Computed values

When CdIn (I4_1md, no. 109) is calculated with r2SCAN, from the optical spectrum, the free-carrier plasma frequency ω_p is 7.45 eV.
We ran r2SCAN+rVV10, from the optical spectrum on Ba3LaZr2Ti2N8 (Pm, no. 6) and found that its free-carrier plasma frequency ω_p is 1.65 eV.
When O3-NaTiO2 (R-3m) is calculated with r2SCAN, from the optical spectrum, the free-carrier plasma frequency ω_p is 2.38 eV.
When ErLuTe2 (R-3m, no. 166) is calculated with r2SCAN, from the optical spectrum, the free-carrier plasma frequency ω_p is 5.90 eV.
When Mg3Ga9O16 (P-4m2, no. 115) is calculated with r2SCAN, from the optical spectrum, the free-carrier plasma frequency ω_p is 2.02 eV.
We ran r2SCAN+rVV10, from the optical spectrum on Ca2YN2 (R-3m, no. 166) and found that its free-carrier plasma frequency ω_p is 2.44 eV.
We ran r2SCAN, from the optical spectrum on Ca3In4O8 (I4/mmm, no. 139) and found that its free-carrier plasma frequency ω_p is 3.81 eV.
When Cu2In9O2N6 (I-4m2, no. 119) is calculated with r2SCAN, from the optical spectrum, the free-carrier plasma frequency ω_p is 2.80 eV.